DFT results

* film of Ni$_{3}$S$_{2}$(01$\bar{1}$2) [R32] on MgCl$_{2}$(0001) [P$\bar{3}$m1]: r2SCAN+rVV10 (remark: this method failed a lab check: work of separation) work of separation 0.27 J/m²